Simulation summary

Task: estimate the PBE+D3(BJ) result for N substituting for S (next to 3 Nb) in NbWS2Se2 in P3m1 (1 in 8).
Answer: density of states within about 0.4 eV of the Fermi energy 0.360 states/eV per atom

Task: estimate the r²SCAN+D3(BJ) result for bismuth incorporated on the tin sublattice (Bi(Sn)) in alpha-SnO (1 in 16).
Answer: density of states within about 0.4 eV of the Fermi energy 0.081 states/eV per atom

Q: What does GGA-PBE give for Cd substituting for Na (14-fold site) in NaHg in Cmcm (6.25% Cd)?
A: The density of states within about 0.4 eV of the Fermi energy is 0.388 states/eV per atom.

Task: estimate the LAK result for vanadium incorporated on the tungsten sublattice in tetragonal WGeSi in I4mm, #107 (20% V).
Answer: density of states within about 0.4 eV of the Fermi energy 0.225 states/eV per atom

Task: estimate the revPBE+D3(BJ) result for orthorhombic AlGaNAs in Pmm2, #25 (remark: doubtful).
Answer: density of states within about 0.4 eV of the Fermi energy 0.127 states/eV per atom

Q: What does r²SCAN give for aluminum incorporated on the tin sublattice (Al(Sn)) (4-fold site) in monoclinic Sn₂Si₄C₅Ge in Pm, #6 (1 in 4)?
A: The density of states within about 0.4 eV of the Fermi energy is 0.072 states/eV per atom.

Task: estimate the GGA-PBE result for Nb2WMoO8 in Pmmm.
Answer: density of states within about 0.4 eV of the Fermi energy 0.461 states/eV per atom

Q: What does GGA-PBEsol give for boron incorporated on the nitrogen sublattice (B(N)) in δ′-Ti₂N (1 in 10)?
A: The density of states within about 0.4 eV of the Fermi energy is 0.511 states/eV per atom.

Task: estimate the r²SCAN result for hexagonal Sr-Zn compound SrZn₅ in P6/mmm, #191.
Answer: density of states within about 0.4 eV of the Fermi energy 0.353 states/eV per atom

Q: What does GGA-PBE give for trigonal TaNb₄CN₄ in P3m1, #156 (remark: doubtful: the average over energy may be far from the value at the Fermi level itself, and can even change the other way)?
A: The density of states within about 0.4 eV of the Fermi energy is 0.297 states/eV per atom.

Task: estimate the GGA-PBEsol result for Mg substituting for Zn (12-fold site) in SrZn13 in Fm-3c (1 in 26).
Answer: density of states within about 0.4 eV of the Fermi energy 0.163 states/eV per atom

Q: What does LDA give for Ta3Nb2C5 in Immm (remark: doubtful)?
A: The density of states within about 0.4 eV of the Fermi energy is 0.327 states/eV per atom.

Q: What does r²SCAN+SOC give for phosphorus incorporated on the sulfur sublattice (P(S)) (site 3 of 3) in trigonal TaMoS₃Se in P3m1, #156 (1 in 12)?
A: The density of states within about 0.4 eV of the Fermi energy is 0.342 states/eV per atom.

Task: estimate the GGA-PBEsol result for bismuth incorporated on the silicon sublattice (Bi(Si)) in cubic cobalt nickel silicide (CoNi₃Si₈) in Pm-3m, #221 (1 in 16).
Answer: density of states within about 0.4 eV of the Fermi energy 0.280 states/eV per atom

Q: What does PBE+D3(BJ) give for TaWS2Se2 in P3m1 (remark: doubtful)?
A: The density of states within about 0.4 eV of the Fermi energy is 0.346 states/eV per atom.

Task: estimate the GGA-PBE result for trigonal strontium zinc antimonide (SrZn₂Sb₂) in P-3m1, #164 (remark: doubtful).
Answer: density of states within about 0.4 eV of the Fermi energy 0.052 states/eV per atom

Task: estimate the GGA-PBE result for beryllium incorporated on the gallium sublattice (Be(Ga)) in hexagonal titanium gallium arsenide (Ti₂GaAs₃) in P-6m2, #187 (1 in 4).
Answer: density of states within about 0.4 eV of the Fermi energy 0.565 states/eV per atom

Q: What does TPSS give for WSiC2 in P3m1?
A: The density of states within about 0.4 eV of the Fermi energy is 0.323 states/eV per atom.

Q: What does optB88-vdW give for tin incorporated on the aluminum sublattice (Sn(Al)) (next to 2 Al, 4 Cu and 4 Ru) in tetragonal Ru-Cu-Al compound RuCuAl₃ in I4mm, #107 (1 in 15) (remark: doubtful)?
A: The density of states within about 0.4 eV of the Fermi energy is 0.353 states/eV per atom.

Task: estimate the LDA (VWN) result for iodine incorporated on the tellurium sublattice (I(Te)) (site 3 of 4) in trigonal Nb₃VSe₄Te₄ in P3m1, #156 (25% I).
Answer: density of states within about 0.4 eV of the Fermi energy 0.631 states/eV per atom, DOS spin polarization near E_F -1.66 %, total magnetic moment per cell 0.271 Bohr magnetons and maximum local spin moment 0.250 Bohr magnetons

Task: estimate the GGA-PBE result for antimony incorporated on the silicon sublattice (Sb(Si)) (site 1 of 2) in trigonal MoSi₂C₃ in P3m1, #156 (25% Sb).
Answer: density of states within about 0.4 eV of the Fermi energy 0.429 states/eV per atom

Task: estimate the GGA-PBEsol result for a neutral tin monovacancy (V(Sn)) in Ti₂CSn MAX phase (under +1.6% of biaxial strain in the (0001) plane (on the ordered crystal's own axes), 32-atom cell).
Answer: density of states within about 0.4 eV of the Fermi energy 0.542 states/eV per atom

Q: What does GGA-PBEsol give for a neutral carbon monovacancy (V(C)) (site 5 of 6) in monoclinic SnSi₇C₆Ge₂ in Pm, #6 (32-atom cell)?
A: The density of states within about 0.4 eV of the Fermi energy is 0.118 states/eV per atom.

Q: What does GGA-PBE give for zirconium incorporated on the tantalum sublattice (Zr(Ta)) in cubic Laves phase TaCo₂ (1 in 8)?
A: The density of states within about 0.4 eV of the Fermi energy is 1.427 states/eV per atom, the DOS spin polarization near E_F is -14.52 % and the maximum local spin moment is 0.409 Bohr magnetons.